{"formula": "Heusler AlCo₂Nb", "case": "Fe substitutional on Co (FeCo), site fraction 1/16", "xc": "BEEF-vdW", "ΔE_sub [eV]": 0.2}
{"formula": "Bi₂Pd₄Ca₃", "sg": "C2/m, no. 12", "case": "neutral missing Pd atom (VPd) (10-fold site), supercell of 36 atoms", "xc": "vdW-DF-cx", "electronic density of states near the Fermi level (within about 0.4 eV) [states/eV per atom]": 0.370}
{"formula": "Te4O9", "sg": "R-3", "case": "Mg substituting for Te (6-fold site), 1 in 8", "xc": "PBEsol+SOC", "remark": "doubtful: the moment doesn't fit the electron count, so bands are partly filled on this k-mesh", "total magnetic moment per cell [Bohr magnetons]": 2.527, "maximum spin magnetic moment on a single atom [Bohr magnetons]": 0.210, "maximum absolute site-resolved orbital moment m_orb [Bohr magnetons]": 0.002}
{"formula": "PtCo₂Fe₉", "sg": "P4/mmm, no. 123", "case": "neutral missing Co atom (VCo), supercell of 24 atoms", "xc": "DFT-PBEsol", "electronic density of states near the Fermi level (within about 0.4 eV) [states/eV per atom]": 0.819, "spin polarization P close to the Fermi level [%]": -16.73, "total magnetic moment per cell [Bohr magnetons]": 52.36, "maximum spin magnetic moment on a single atom [Bohr magnetons]": 2.773}
{"formula": "α-cristobalite silicon dioxide", "case": "Pt substitutional on Si (PtSi), site fraction 1/8", "xc": "rVV10", "total magnetic moment per cell [Bohr magnetons]": 2, "maximum spin magnetic moment on a single atom [Bohr magnetons]": 0.917}
{"formula": "In8Te4Se3S", "sg": "Pm", "case": "neutral In vacancy (site 6 of 8), 32-atom cell", "xc": "HSE06+D3(BJ)", "calculated largest energy gap near the Fermi level [eV]": 0.671, "calculated ε(lowest unoccupied) − ε(highest occupied) [eV]": 0.000}
{"formula": "CaSr₂BaSb₂O", "sg": "I4mm, no. 107", "case": "(100) face, 7.4 Å thick", "xc": "DFT (r2SCAN)", "work function [eV]": 3.0}
{"formula": "Zn₄Pt₂Sr", "sg": "P4₂/mnm, no. 136", "case": "(001) face, 10.3 Å thick", "xc": "HISS", "remark": "doubtful", "work function [eV]": 3.8}
{"formula": "Cu₉Ag", "sg": "Cmmm, no. 65", "case": "(100) face, 3.6 Å thick", "xc": "DFT (r2SCAN)", "work function [eV]": 4.6}
{"formula": "Mn₃CrHf₂", "sg": "R3̄m, no. 166", "xc": "DFT (r2SCAN)", "remark": "doubtful", "electronic density of states near the Fermi level (within about 0.4 eV) [states/eV per atom]": 0.592, "spin polarization P close to the Fermi level [%]": 13.78, "maximum spin magnetic moment on a single atom [Bohr magnetons]": 2.062}
{"formula": "Ba2AgO6I", "sg": "R-3", "case": "Se substituting for I, 1 in 4", "xc": "hybrid DFT (HSE06)", "calculated largest energy gap near the Fermi level [eV]": 1.321, "calculated ε(lowest unoccupied) − ε(highest occupied) [eV]": 0.000, "total magnetic moment per cell [Bohr magnetons]": 1, "maximum spin magnetic moment on a single atom [Bohr magnetons]": 0.130}
{"formula": "TiCdNa₂O₄", "sg": "I4̄, no. 82", "case": "P substitutional on O (PO), site fraction 1/16", "xc": "DFT (r2SCAN)", "length of lattice vector a [Å]": 5.216, "length of lattice vector c [Å]": 9.139, "mean nearest-neighbor distance dNN of the dopant site [Å]": 2.396, "per-atom volume change ΔV/V0 [%]": 3.747}